Q: What does DD-PBE0 on HSE06 geometries give for lanthanum on the hafnium site complexed with an oxygen vacancy (La_Hf–V_O) in Hf1 O2 (Pca21) (charge 0, spin 1/2, on the O site with 3 Hf at a mean 2.10 Å, about C1 symmetry, nucleus: Hf with 7 O at 2.02 to 2.26 Å, 3.5 Å from the atom with the most spin) (remark: the electron may be partly the host's own)?
A: The spin density integrated over the atom's Voronoi cell is 0.007 electrons.

Q: What does DD-PBE0 on HSE06 geometries give for magnesium on the silicon site complexed with oxygen on the carbon site (Mg_Si–O_C) in 4H-SiC (4H polytype, charge +1, spin 1/2, on the hexagonal site of C and the quasi-cubic site of Si, about C1 symmetry, nucleus: Si with 4 C at 1.85 to 1.89 Å, 1.85 Å from the atom with the most spin, the lower in isotropic coupling's size of 2 such)?
A: The spin density integrated over the atom's Voronoi cell is 0.001 electrons.

Task: estimate the DD-PBE0 on HSE06 geometries result for tungsten on the hafnium site complexed with yttrium on the hafnium site (W_Hf–Y_Hf) in Hf1 O4 Zr1 (Pc) (polar orthorhombic phase, Hf and Zr in alternate (001) planes, charge 0, spin 1/2, about C1 symmetry, nucleus: Zr with 7 O at 2.03 to 2.27 Å, 3.49 Å from the atom with the most spin).
Answer: spin density integrated over the atom's Voronoi cell 0.003 electrons